Computed values

PbMgTi₂O₆ in R-3, no. 148 by r²SCAN+rVV10 → net magnetic moment 0.00 μB per atom
CsTaO₃ in C2/m, no. 12 by PBE → net magnetic moment 0.00 μB per atom
Cs₂NaAcI₆ in Pmc2₁, no. 26 by r²SCAN+rVV10 → net magnetic moment 0.00 μB per atom
Ca(ClO₂)₂ in Ccce, no. 68 by r2SCAN → net magnetic moment 0.00 μB per atom
RbK₂YV₂O₈ in P-3m1, no. 164 by r2SCAN → net magnetic moment 0.00 μB per atom
Na₃FeF₆ in Fm-3m, no. 225 by r²SCAN+U → net magnetic moment 0.00 μB per atom
Ni(OH)₃ in P1, no. 1 by r²SCAN+U+rVV10 → net magnetic moment 0.14 μB per atom
Ca₃Cu₂O₄Cl₂ in I4/mmm, no. 139 by r²SCAN+rVV10 → net magnetic moment 0.00 μB per atom
Ti5AlSb2 in I4/mcm by r2SCAN → net magnetic moment 0.00 μB per atom
NiMnF₆ in R-3, no. 148 by r²SCAN+rVV10 (remark: the magnetic order is undecided) → net magnetic moment 0.12 μB per atom [experiment: saturation moment per atom 0.569 μB (LiSbF6 type, 4.2 K, magnetization vs 1/H)]
Ag₂MnTeO₆ in Imm2, no. 44 by PBE → net magnetic moment 0.00 μB per atom
Sr₂Ac₆O₁₁ in R-3m, no. 166 by r2SCAN → net magnetic moment 0.00 μB per atom